Relaxed structures from a DFT study of As on Ga's site next to interstitial H in GaAs (F-43m)

They can include metastable forms, forms that only their symmetry keeps from distorting, and reference structures, such as a clean host or a free molecule. Many lattices were held, and may come from another functional. Learned potentials proposed many of the starting structures, and made any amorphous part.

A supercell with the defect (33 As, 31 Ga and 1 H atoms, charge -1), relaxed in r2SCAN:
65
Lattice="0 0 -11.3358 11.3362 0 0 0 -11.3362 0" pbc="T T T"
Ga 8.496 -8.496 -11.329
Ga 0.016 -5.699 -11.305
Ga 5.699 -0.016 -11.305
Ga 11.334 0.001 -11.327
As 1.398 -9.895 -9.92
As 7.095 -9.92 -9.909
As 4.248 -7.083 -9.921
As 9.921 -7.097 -9.908
As 1.419 -4.255 -9.936
As 7.083 -4.249 -9.921
As 4.255 -1.419 -9.936
As 9.893 -1.398 -9.919
Ga 2.852 -11.313 -8.55
Ga 11.313 -2.851 -8.55
Ga 8.541 -11.26 -8.462
Ga 5.675 -8.496 -8.508
Ga 11.262 -8.542 -8.462
Ga 2.834 -5.66 -8.503
Ga 8.496 -5.677 -8.508
Ga 5.661 -2.834 -8.503
As 1.542 -1.543 -7.251
As 4.25 -9.916 -7.088
As 1.398 -7.084 -7.11
As 7.096 -7.097 -7.083
As 4.299 -4.298 -7.081
As 9.916 -4.251 -7.088
As 7.084 -1.398 -7.11
As 9.986 -9.986 -7.018
Ga 2.852 -8.453 -5.69
Ga 8.542 -8.543 -5.742
Ga 5.699 -5.699 -5.652
Ga 11.334 -5.678 -5.669
Ga 2.873 -2.875 -5.704
Ga 8.453 -2.852 -5.691
Ga 5.677 0.001 -5.669
As 0.364 -0.363 -5.304
H 1.271 -1.269 -4.397
As 7.084 -9.895 -4.27
As 9.893 -7.084 -4.269
As 1.404 -4.245 -4.264
As 4.242 -1.405 -4.264
As 4.256 -7.067 -4.248
As 7.067 -4.255 -4.249
As 1.543 -9.753 -4.125
As 9.753 -1.543 -4.126
Ga 2.874 -11.299 -2.794
Ga 8.454 -11.313 -2.816
Ga 5.661 -8.501 -2.834
Ga 11.313 -8.452 -2.816
Ga 2.82 -5.655 -2.848
Ga 8.501 -5.66 -2.834
Ga 11.3 -2.875 -2.795
Ga 5.655 -2.819 -2.848
As 4.298 -9.924 -1.37
As 9.916 -9.916 -1.418
As 1.42 -7.067 -1.412
As 7.083 -7.083 -1.419
As 9.923 -4.298 -1.369
As 4.24 -4.239 -1.428
As 1.404 -1.405 -1.425
As 7.068 -1.419 -1.413
Ga 2.834 -8.501 -0.007
Ga 5.659 -5.659 -0.008
Ga 2.82 -2.819 -0.013
Ga 8.501 -2.834 -0.007

A supercell with the defect (33 As, 31 Ga and 1 H atoms, charge -1), relaxed in HSE06:
65
Lattice="0 0 -11.3358 11.3362 0 0 0 -11.3362 0" pbc="T T T"
Ga 8.497 -8.498 -11.329
Ga 0.015 -5.699 -11.305
Ga 5.699 -0.015 -11.305
Ga 11.335 0.001 -11.33
As 1.395 -9.894 -9.921
As 7.096 -9.92 -9.908
As 4.248 -7.083 -9.921
As 9.92 -7.097 -9.908
As 1.419 -4.255 -9.936
As 7.083 -4.249 -9.921
As 4.255 -1.42 -9.936
As 9.893 -1.395 -9.921
Ga 2.849 -11.313 -8.551
Ga 11.312 -2.849 -8.551
Ga 8.545 -11.258 -8.459
Ga 5.674 -8.497 -8.506
Ga 11.258 -8.545 -8.459
Ga 2.834 -5.662 -8.502
Ga 8.497 -5.675 -8.507
Ga 5.663 -2.833 -8.503
As 1.541 -1.541 -7.246
As 4.248 -9.915 -7.089
As 1.395 -7.083 -7.111
As 7.096 -7.096 -7.084
As 4.299 -4.298 -7.082
As 9.915 -4.249 -7.089
As 7.083 -1.395 -7.111
As 9.995 -9.996 -7.008
Ga 5.674 -11.335 -5.669
Ga 2.849 -8.453 -5.692
Ga 8.545 -8.545 -5.745
Ga 5.699 -5.699 -5.653
Ga 11.335 -5.673 -5.669
Ga 2.874 -2.874 -5.706
Ga 8.453 -2.849 -5.692
As 0.367 -0.367 -5.301
H 1.277 -1.276 -4.391
As 7.083 -9.893 -4.272
As 9.893 -7.083 -4.272
As 1.405 -4.241 -4.263
As 4.24 -1.405 -4.264
As 4.255 -7.068 -4.249
As 7.068 -4.254 -4.249
As 1.541 -9.758 -4.127
As 9.758 -1.541 -4.127
Ga 2.874 -11.299 -2.794
Ga 8.453 -11.312 -2.819
Ga 5.662 -8.502 -2.834
Ga 11.312 -8.453 -2.819
Ga 2.82 -5.656 -2.848
Ga 8.501 -5.662 -2.834
Ga 11.298 -2.874 -2.794
Ga 5.656 -2.82 -2.848
As 4.298 -9.922 -1.37
As 9.915 -9.916 -1.42
As 1.419 -7.069 -1.412
As 7.083 -7.083 -1.42
As 9.922 -4.298 -1.369
As 4.24 -4.24 -1.428
As 1.405 -1.405 -1.428
As 7.068 -1.419 -1.413
Ga 2.833 -8.502 -0.005
Ga 5.661 -5.661 -0.007
Ga 2.82 -2.82 -0.013
Ga 8.501 -2.833 -0.005

A supercell with the defect (33 As, 31 Ga and 1 H atoms, charge -1), relaxed in PBEsol:
65
Lattice="0 0 -11.3358 11.3362 0 0 0 -11.3362 0" pbc="T T T"
Ga 8.497 -8.498 -11.327
Ga 0.02 -5.706 -11.299
Ga 0.001 -0.002 -11.326
Ga 5.705 -0.021 -11.298
As 1.394 -9.887 -9.925
As 7.103 -9.921 -9.901
As 4.249 -7.083 -9.92
As 9.921 -7.104 -9.902
As 1.419 -4.249 -9.938
As 7.083 -4.249 -9.92
As 4.249 -1.42 -9.938
As 9.886 -1.395 -9.924
Ga 2.853 -11.303 -8.557
Ga 11.303 -2.853 -8.557
Ga 8.554 -11.26 -8.45
Ga 11.262 -8.553 -8.451
Ga 5.677 -8.498 -8.507
Ga 2.837 -5.655 -8.505
Ga 8.498 -5.678 -8.507
Ga 5.657 -2.836 -8.505
As 1.528 -1.529 -7.259
As 4.252 -9.917 -7.088
As 1.395 -7.079 -7.118
As 7.102 -7.103 -7.083
As 4.299 -4.298 -7.076
As 9.916 -4.253 -7.088
As 7.079 -1.394 -7.117
As 10.025 -10.024 -6.979
Ga 8.554 -8.553 -5.742
Ga 2.852 -8.448 -5.701
Ga 0.001 -5.678 -5.666
Ga 2.865 -2.865 -5.709
Ga 8.447 -2.853 -5.701
Ga 5.678 -0.001 -5.666
Ga 5.705 -5.705 -5.648
As 0.378 -0.378 -5.29
H 1.309 -1.308 -4.359
As 7.079 -9.887 -4.273
As 9.886 -7.079 -4.272
As 1.4 -4.236 -4.268
As 4.236 -1.4 -4.268
As 4.249 -7.067 -4.249
As 7.066 -4.249 -4.248
As 1.529 -9.747 -4.139
As 9.745 -1.529 -4.139
Ga 2.817 -5.65 -2.851
Ga 5.65 -2.818 -2.851
Ga 2.867 -11.295 -2.801
Ga 8.447 -11.303 -2.815
Ga 5.657 -8.499 -2.831
Ga 11.303 -8.448 -2.815
Ga 8.499 -5.655 -2.83
Ga 11.295 -2.865 -2.802
As 4.299 -9.928 -1.369
As 9.916 -9.917 -1.416
As 1.42 -7.067 -1.419
As 7.083 -7.083 -1.419
As 9.928 -4.298 -1.369
As 4.239 -4.24 -1.429
As 1.4 -1.4 -1.432
As 7.066 -1.42 -1.419
Ga 2.836 -8.499 -0.011
Ga 5.66 -5.661 -0.007
Ga 2.817 -2.818 -0.018
Ga 8.498 -2.837 -0.012

A supercell with the defect (33 As, 31 Ga and 1 H atoms, charge -1), relaxed in RPBE:
65
Lattice="0 0 -11.3358 11.3362 0 0 0 -11.3362 0" pbc="T T T"
Ga 8.496 -8.497 -11.33
Ga 0.024 -5.711 -11.293
Ga 0.002 -0.002 -11.325
Ga 5.711 -0.024 -11.292
As 1.392 -9.882 -9.926
As 7.106 -9.919 -9.897
As 4.247 -7.082 -9.922
As 9.919 -7.107 -9.898
As 1.419 -4.246 -9.936
As 7.082 -4.248 -9.921
As 4.246 -1.42 -9.936
As 9.88 -1.392 -9.925
Ga 2.849 -11.297 -8.558
Ga 11.296 -2.849 -8.558
Ga 5.673 -8.496 -8.507
Ga 2.836 -5.652 -8.506
Ga 8.496 -5.675 -8.508
Ga 5.653 -2.836 -8.507
Ga 8.56 -11.252 -8.443
Ga 11.254 -8.56 -8.444
As 1.529 -1.529 -7.261
As 4.252 -9.918 -7.087
As 1.392 -7.078 -7.123
As 7.106 -7.107 -7.084
As 4.306 -4.305 -7.075
As 9.917 -4.253 -7.087
As 7.079 -1.392 -7.123
As 10.047 -10.046 -6.957
Ga 8.56 -8.56 -5.75
Ga 2.849 -8.446 -5.708
Ga 0.002 -5.678 -5.666
Ga 2.869 -2.869 -5.714
Ga 8.446 -2.85 -5.707
Ga 5.679 -0.002 -5.666
Ga 5.711 -5.711 -5.643
As 0.384 -0.384 -5.284
H 1.31 -1.309 -4.358
As 7.079 -9.881 -4.276
As 9.882 -7.078 -4.276
As 1.4 -4.235 -4.268
As 4.235 -1.4 -4.268
As 4.246 -7.068 -4.249
As 7.068 -4.246 -4.248
As 1.529 -9.743 -4.139
As 9.743 -1.529 -4.14
Ga 2.816 -5.648 -2.852
Ga 5.647 -2.816 -2.852
Ga 2.869 -11.29 -2.799
Ga 8.446 -11.297 -2.819
Ga 5.653 -8.498 -2.832
Ga 11.296 -8.446 -2.819
Ga 8.498 -5.652 -2.831
Ga 11.29 -2.869 -2.799
As 4.306 -9.929 -1.362
As 9.917 -9.917 -1.416
As 1.419 -7.068 -1.422
As 7.082 -7.083 -1.421
As 9.929 -4.305 -1.362
As 4.239 -4.24 -1.428
As 1.4 -1.4 -1.433
As 7.068 -1.419 -1.422
Ga 2.836 -8.498 -0.015
Ga 5.66 -5.66 -0.008
Ga 2.816 -2.816 -0.021
Ga 8.497 -2.836 -0.014
